Computed values

DFT-r2SCAN gives Nb4Pd (Fmmm) a 11 component of the elastic stiffness tensor in Voigt notation of 226 GPa, a 12 component of the elastic stiffness tensor in Voigt notation of 155 GPa, a 13 component of the elastic stiffness tensor in Voigt notation of 156 GPa, a 22 component of the elastic stiffness tensor in Voigt notation of 255 GPa, a 23 component of the elastic stiffness tensor in Voigt notation of 144 GPa and a 33 component of the elastic stiffness tensor in Voigt notation of 262 GPa. DFT-r2SCAN gives MnPt₂Au (P4/mmm, tetragonal) a Mn–Pt nearest-neighbor distance of 2.80 Å and a Pt–Au nearest-neighbor distance of 2.80 Å. DFT-r2SCAN gives CaPd₂Ge (Cmcm, orthorhombic) a 11 component of the elastic stiffness tensor in Voigt notation of 101 GPa, a 12 component of the elastic stiffness tensor in Voigt notation of 51.3 GPa, a 13 component of the elastic stiffness tensor in Voigt notation of 71.1 GPa, a 22 component of the elastic stiffness tensor in Voigt notation of 111 GPa, a 23 component of the elastic stiffness tensor in Voigt notation of 30.9 GPa and a 33 component of the elastic stiffness tensor in Voigt notation of 152 GPa. DFT-r2SCAN predicts that the 99Ru Mössbauer parameters of Ba₄Ru₃NbO₁₂ (R3̄m, rhombohedral) has an average isomer shift relative to Ru metal of -0.35 mm/s.